Calculations on the (0001) surface of NiNb3S6 in P6322 (outermost layer Ni, subsurface 3 S and, on the other side, outermost layer 3 S, subsurface 3 Nb) with r²SCAN yield a surface energy averaged over both terminations of 0.59 J/m² and a mean direction-averaged surface stress (tensile positive) of -0.2 N/m.

Calculations on the (100) surface of half-Heusler TbNiSb in F-43m (outermost layer Ni, subsurface TbSb and, on the other side, outermost layer TbSb, subsurface Ni) with r²SCAN yield a surface energy averaged over both terminations of 1.32 J/m² and a mean direction-averaged surface stress (tensile positive) of 0.1 N/m.

With r²SCAN, we obtain for the (001) surface of Ti4GaC2 in Cmcm (outermost layer Ti, subsurface C and, on the other side, outermost layer TiGa, subsurface Ti) a surface energy averaged over both terminations of 2.17 J/m² and a mean direction-averaged surface stress (tensile positive) of 2.7 N/m.

Calculations on the (001) surface of Cu3GaAl2Se6 in C2 (outermost layer CuAlSe2, subsurface CuAlSe2 and CuAlSe2 and, on the other side, outermost layer CuGaSe2, subsurface CuAlSe2 and CuGaSe2) with r²SCAN yield a surface energy averaged over both terminations of 0.44 J/m² and a mean direction-averaged surface stress (tensile positive) of 0.5 N/m.